Calculations on an Al atom occupying a Ga lattice site (4-fold site) in SnGa₄O₈ in C2/m, no. 12 (on 1 of 8 sublattice sites) with PBE+D3 yield a calculated width of the largest electronic gap close to E_F of 2.383 eV and a calculated HOMO-LUMO gap of 2.383 eV.
With DFT-LDA, we obtain for cotunnite-type PbF₂ (001) (slab thickness = 7.6 Å) (remark: doubtful: it includes the strain energy of another functional's geometry) a surface formation energy of 0.5 J m⁻².
Calculations on Al₃AsSb₂ (112̄0) in P3m1, no. 156 (slab thickness = 6.4 Å) with HSE06 hybrid DFT yield an electron affinity (EA) of 4.9 eV.
Calculations on AgLi₂Ge (0001) in R3̄m, no. 166 (slab thickness = 14.4 Å) with SevenNet-l3i5 (machine-learned potential) yield a surface formation energy of 0.5 J m⁻².
Calculations on TlCsClI (110) in P4mm, no. 99 (slab thickness = 13.7 Å) with HSE06@PBE yield a calculated lowest direct band-gap energy E_dir of 3.560 eV.
Calculations on a 2D form of BiSnSbTe₄ in R3m, no. 160 (1 ML) with DFT-LDA yield a conduction-band effective mass of 0.10 m_e.
With RPBE, we obtain for an Al atom occupying a Si lattice site in MnP-type NiSi (on 1 of 16 sublattice sites) (remark: doubtful: it includes the strain energy of another functional's geometry) a ΔE_sub of -0.2 eV.
Calculations on CdHg2ZnS4 in Amm2 with DFT (PBEsol) yield a formation enthalpy of -0.4 eV per atom.
Calculations on GaBAs₂ (112̄0) in R3m, no. 160 (slab thickness = 7.4 Å) with DFT-LDA yield a calculated energy band gap of 0.7 eV.
With SCAN, we obtain for a Ta atom occupying a Zr lattice site in TiZrSi₄ in F222, no. 22 (on 1 of 6 sublattice sites) a near-Fermi-level density of states (DOS, window half-width ≈ 0.4 eV) of 0.321 states/eV per atom.
With DFT (PBE), we obtain for Zr₂SiGe (100) in Pmn2₁, no. 31 (slab thickness = 7.6 Å) a work function Φ of 3.5 eV.
Calculations on the (100) surface of VNbSe4 in Cmmm (4.3 Å film) with DFT-LDA yield a calculated energy band gap of 0.0 eV.